Calculated properties

Q: What does DFT (r2SCAN) give for tetragonal Cl15 Gd1 Li31 O8 P1 [P4mm, No. 99]?
A: The theoretical density is 2.29 g/cm³, the signed distance to the hull of all other phases (positive above) is 59 meV per atom and the cohesion energy is 3.72 eV atom⁻¹.

Task: estimate the DFT (r2SCAN) result for Sc2W7 [I4/mmm].
Answer: theoretical density 14.48 g/cm³, signed distance to the hull of all other phases (positive above) 69 meV per atom, cohesion energy 7.02 eV atom⁻¹ and N(EF) 0.38 per eV per atom

Q: What does DFT (r2SCAN) give for orthorhombic Ge2 O6 Pt1 [Pbcn, No. 60]?
A: The theoretical density is 8.31 g/cm³, the signed distance to the hull of all other phases (positive above) is 45 meV per atom and the cohesion energy is 4.76 eV atom⁻¹.

Q: What does DFT (r2SCAN) give for hexagonal C3 Ga2 W4 [P-6m2, No. 187]?
A: The theoretical density is 13.51 g/cm³, the cohesion energy is 6.77 eV atom⁻¹ and the N(EF) is 0.237 per eV per atom.

Q: What does DFT (r2SCAN) give for monoclinic Hf2 Po1 [C2/m, No. 12]?
A: The theoretical density is 11.37 g/cm³, the signed distance to the hull of all other phases (positive above) is 26 meV per atom, the cohesion energy is 5.32 eV atom⁻¹ and the N(EF) is 0.62 per eV per atom.

Q: What does DFT (r2SCAN) give for Tl2Ga4O9 [P3c1]?
A: The theoretical density is 8.47 g/cm³, the signed distance to the hull of all other phases (positive above) is 68 meV per atom and the cohesion energy is 4.32 eV atom⁻¹.

Q: What does r²SCAN+rVV10 give for orthorhombic Ba1 In1 Li1 S3 [Imm2, No. 44]?
A: The theoretical density is 4.19 g/cm³ and the cohesion energy is 4.15 eV atom⁻¹.

Q: What does r²SCAN+rVV10 give for hexagonal Al2 Ga1 S4 [P6_3/mmc, No. 194] (no spin)?
A: The theoretical density is 2.93 g/cm³ and the cohesion energy is 4.35 eV atom⁻¹.